Computed values

gas-phase dissociative electron attachment e⁻ + MoMe → Mo + CH3⁻ by PBE0-D3(BJ)//ωB97X-D3(BJ) (remark: not checked against measurements) -> thermochemical threshold energy at 0 K 2.12 eV
a-InGaZnO (In:Ga:Zn = 1:1:4), O atom (neighbours Ga at 1.89 Å (which has 4 O), Zn at 1.96 Å (4 O), Zn at 2.04 Å (4 O), Zn at 2.09 Å (5 O); 2.46 Å from the defect) at an O vacancy (charge +2; the missing O was bonded to 1 In and 3 Zn; nearest metals Zn at 2.0 Å, Zn at 2.3 Å, In at 2.4 Å, Zn at 2.6 Å and Zn at 3.3 Å) by r2SCAN with a full core hole (remark: such values missed their lab check; a learned potential made the glass) -> shift of the onset of the O K-edge absorption (relative to the same atom without the defect) 0.43 eV, shift of the centroid of the O K-edge absorption (relative to the same atom without the defect) -0.28 eV
conversion of MoF5(g) + 5/3 (CH3)2NNH2(g) to Mo(s) + 5/3 CH3NCH2(g) + 5/6 N2(g) + 5 HF(g) by ωB97M-V with measured sublimation enthalpies (remark: this method missed its lab check) -> reaction enthalpy at 298 K -0.37 eV
reaction of TaF5 with CH3OH to form Ta(CH3O)F4 and HF in the gas phase by PBE0-D3(BJ)//ωB97X-D3(BJ) (remark: the same calculation in ωB97M-V missed its lab check on transition metals' reaction enthalpies) -> reaction enthalpy at 298 K 6.3 kJ/mol